Simulation summary

Compound; Symmetry; Method; Volume per atom [Å³ per atom]
HfN2Sc2; R-3m; DFT-PBEsol; 13.9
O3SZn; Pnma; DFT (r2SCAN); 10.9
FeGe2LaMn; I-4m2; DFT (r2SCAN); 18.9
O4SnSr2; P42/ncm; DFT (r2SCAN); 14.9
Ni3ScSi2; C2/m; DFT (r2SCAN); 13.0
InGeSe; R-3m; vdW-DF-cx; 27.2
Ca2O6RuSc; P21/c; DFT (r2SCAN); 11.8
SrRuO4; I41/a; r2SCAN+U; 14.6
DySnO3Cl; C2/m; r2SCAN+rVV10; 15.9
Mo3Si4Y2; P21/c; DFT (r2SCAN); 16.8
AlSiCN; Pca21; hybrid DFT (HSE06); 10.3
BaGe6N8; Imm2; DFT (r2SCAN); 13.8
Sb3Y5; P63/mcm; DFT (r2SCAN); 27.7
O3TbV; Pnma; r2SCAN+U; 11.3
M-O4TaTb; -; DFT (r2SCAN); 12.4
InSSc2; R-3m; DFT (r2SCAN); 20.9
BiIn2Te3; P-3m1; r2SCAN+rVV10; 31.7
Bi4S3Te3; R3m; vdW-DF-cx; 29.5
MgOSc2; R-3m; r2SCAN+rVV10; 17.1
CaMg3Zn; P21/m; DFT (r2SCAN); 24.3
h-N3W2; -; DFT (r2SCAN); 11.5
half-Heusler CoSbZr; -; DFT (r2SCAN); 18.6
DyFe2B2; I4/mmm; DFT (r2SCAN); 11.8
P3S4Y8; C2/m; DFT (r2SCAN); 23.0